DFT results

crystal & case & method & remark & result \\
\hline
a-HfO$_2$ with an OH site density of 6.7 sites/nm² & reaction HfCl4 → HfCl3* + Cl* at a full inhibitor layer of hexanethiol (bound by HexSH + OH* → C6H13S* + H2O; 4.2 per nm²), less one molecule per cell,, A = 1.19 nm² per cell & r2SCAN+rVV10 & an unconfirmed saddle; one patch of a glass that a learned potential made & reacting Hf···O separation at the transition state 2.42 Å; shorter reacting Cl-Hf distance at the transition state 2.67 Å; longer of the two reacting Cl-Hf distances at the TS 2.99 Å \\
bare Cu(111) & reaction [C5H9O2]* + HfCl4 → Cl* + [C5H9O2]HfCl3* at a full inhibitor layer of pivalic acid (bound by tBuCOOH → C5H9O2* + ½ H2; 3.4 per nm²), 1.48 nm² cell & r2SCAN+rVV10 & - & reacting Hf···O separation at the transition state 1.96 Å; reacting Hf···Cl separation at the transition state 3.30 Å; reacting Cl···Cu separation at the transition state 2.44 Å \\